DFT results

Compound	Symmetry	System	Method	Result
anti-Th3P4-type Gd4Sb3	-	-	DFT (r2SCAN)	bulk elastic modulus 67 GPa
SnAu2Th2	P4/mbm	-	DFT (r2SCAN)	formation energy -0.7 eV atom⁻¹
Mn2Ba3Sb2F4	I4/mmm	-	DFT (PBE)	largest local moment 3.77 μ_B; μ0M 0.00 T; FM stabilisation energy against the most favourable competing order -380.8 meV per magnetic atom
LiNa7Ge2O8	P1	-	the RPA on the volume (on PBEsol's orbitals)	V0 (RPA) 12.96 Å³ per atom
BiPtSc	F-43m	-	DFT (r2SCAN)	density ρ 10.92 g/cm³; formation energy ΔEcp relative to the most competing phases -169 meV atom⁻¹; atomisation energy per atom 5.06 eV atom⁻¹; DOS at the Fermi level 0.01 per eV per atom
BeTaBC	P4/nmm	-	DFT (PBE)	net magnetization 0.0 μ_B/atom
LiZnSb	F-43m	-	hybrid DFT (HSE06)	formation energy -0.5 eV atom⁻¹
CuTiRbAs2	I-4m2	-	DFT (r2SCAN)	cell volume per atom 24 Å³ per atom
ZnSmCsTe3	Cmcm	-	DFT (r2SCAN)	formation energy -1.3 eV atom⁻¹
PtLiH2	P4/mmm	-	DFT (r2SCAN)	formation energy -0.4 eV atom⁻¹
Al5NiScSi	R3m	-	DFT (r2SCAN)	formation energy -0.3 eV atom⁻¹
AuLu2O2F3	R-3m	-	hybrid DFT (HSE06)	calculated minimum vertical gap between the valence and conduction bands 4.10 eV; density ρ 8.88 g/cm³; formation energy ΔEcp relative to the most competing phases 124 meV atom⁻¹
TlLuO2	R-3m	-	r2SCANh	calculated bandgap energy 1.9 eV
CoAlSb2Se6	Pmn21	-	r2SCAN+rVV10	density ρ 5.90 g/cm³; formation energy ΔEcp relative to the most competing phases 19 meV atom⁻¹; atomisation energy per atom 3.52 eV atom⁻¹
CuLiGe	Pnma	spin-paired calculation	DFT (r2SCAN)	formation energy -0.2 eV atom⁻¹
ZnNa2Ge	Cmcm	-	DFT (PBE)	density ρ 3.22 g/cm³; formation energy ΔEcp relative to the most competing phases -40 meV atom⁻¹; atomisation energy per atom 1.90 eV atom⁻¹; DOS at the Fermi level 0.08 per eV per atom
ScHCl2	P63/mmc	-	derived from G0W0 with the Bethe-Salpeter equation (from r2SCAN)	calculated distance of the optical gap E_opt from 4.4 eV 0.04 eV
ScMoF6	P4/mbm	-	DFT (PBE)	density ρ 3.14 g/cm³; formation energy ΔEcp relative to the most competing phases 7 meV atom⁻¹; atomisation energy per atom 5.27 eV atom⁻¹
NiGdSi2	Cmcm	-	DFT (r2SCAN)	largest local moment 7.08 μ_B; μ0M 0.00 T; abs((N_↑ − N_↓)/(N_↑ + N_↓)) at EF 0.0 %; FM stabilisation energy against the most favourable competing order -7 meV per magnetic atom
Fe2MnN	C2221	-	DFT (r2SCAN)	net magnetization 0.0 μ_B/atom
AuCuTl2Te2	Pmn21	-	r2SCAN+rVV10	calculated bandgap energy 0.2 eV
BiSnK	P63mc	-	hybrid DFT (HSE06)	calculated bandgap energy 0.1 eV
PbInHgLi	Pmm2	-	DFT (r2SCAN)	density ρ 8.93 g/cm³; formation energy ΔEcp relative to the most competing phases 57 meV atom⁻¹; atomisation energy per atom 1.96 eV atom⁻¹; DOS at the Fermi level 0.39 per eV per atom
BiAcTe	I4/mmm	-	DFT (r2SCAN)	reaction energy for loss of tellurium as a solid 1.68 eV atom⁻¹
SnAlPt2La	P4/nmm	-	DFT (r2SCAN)	net magnetization 0.0 μ_B/atom
CrMn3O8	P1	-	DFT (r2SCAN)	density ρ 4.77 g/cm³; formation energy ΔEcp relative to the most competing phases 36 meV atom⁻¹; atomisation energy per atom 5.01 eV atom⁻¹
ScLiBr4	P2/c	-	DD-r2SCANH with spin-orbit coupling	calculated bandgap energy 5.0 eV
MgZnC2N4	R-3m	-	hybrid DFT (HSE06)	cell volume per atom 11 Å³ per atom
MgFe2As2	P-4m2	-	DFT (r2SCAN)	density ρ 4.77 g/cm³; formation energy ΔEcp relative to the most competing phases 97 meV atom⁻¹; atomisation energy per atom 3.58 eV atom⁻¹
MgOHCl	P21/m	-	r2SCAN+D3	calculated bandgap energy 5.8 eV
LaAs2	C2/m	-	DFT (r2SCAN)	formation energy -1.2 eV atom⁻¹
Ba2Pt3O8	C2/m	compare: mixture	PBEsol against the same mixture	E(compound) − E(competing-phase mixture) in PBEsol 32 meV atom⁻¹